Simulation summary

HSE predicts that Ta_i in wurtzite aluminium nitride [P63mc] (defect charge of +5) has an on-site force constant of Ta along the softest direction of 35.4 eV/Å², an intermediate principal on-site spring constant k_mid of tantalum of 35.4 eV/Å² and a largest eigenvalue of the on-site force-constant matrix of Ta of 40.9 eV/Å².
HSE gives Ta_Ga in ZB gallium monoarsenide (charge-neutral, N↑ − N↓ = 2) (remark: from a small supercell, whose images affect the defect strongly) a direction-independent on-site spring constant k of tantalum of 15.6 eV/Å².